When BiAsO4 (Pmn21) is calculated with r²SCAN shifted to the HSE06 gap, the static refractive index n(0) is 2.04, the optical dielectric constant is 4.17, the index of refraction at 589 nm is 2.10, the long-wavelength birefringence is 0.024, the birefringence at 589 nm is 0.018 and the Abbe number is 25. Experimentally, BiAsO4 (tetrarooseveltite, scheelite type, I41/a) has a refractive index of 2.2 (at 589 nm, mean index).
We ran r²SCAN+rVV10 shifted to the HSE06 gap on Ca5Sn2As6 (Pbam) and found that its RI at 589 nm (along a) is 3.87, its b-axis refractive index at 589 nm is 3.95 and its RI at 589 nm (along c) is 3.93.